Simulation summary

hexagonal La$_2$O$_3$ (P$\bar{3}$m1), aluminum atom occupying a lanthanum lattice site next to an yttrium atom occupying a lanthanum lattice site, charge -1, spin 1/2, about Cs symmetry, nucleus: La with 7 O at 2.34 to 2.74 Å, 6.64 Å from the atom with the most spin, mean of 2 alike by PBEsol on HSE06 geometries (remark: the isotropic part lacks core polarization) → isotropic ¹³⁹La hyperfine coupling a 15.4 MHz, axial ¹³⁹La hyperfine coupling b (A∥ = a + 2b) -0.25 MHz